First-principles data

[DFT (PBE)] orthorhombic NbMoB4 (#71) (remark: doubtful: it includes the strain energy of another functional's geometry): energy of mixing from NbB2 and MoB2 in the P6/mmm structure = -3.644 meV/atom